PET-OMat-S (machine-learned potential) predicts that Ag6Si (P4/mmm) has a volume of 18 Å³/atom.